First-principles data

We ran HSE06 ΔSCF on r2SCAN+rVV10 geometries on a C atom (in a molecule with no bond to the surface; bonded to 3 H and N; one of 4 alike) of intact adsorbed SiMe2(NMe2)2 on silanol-terminated SiO2 (α-cristobalite, (101) face) with 4.9 single ≡Si–OH sites per nm² (surface coverage 0.61 nm⁻²) (remark: its lab check passed, but had no case like this) and found that its BE(C 1s) relative to E_vac of the surface prior to adsorption (single-line experimental calibration) is 291.13 eV.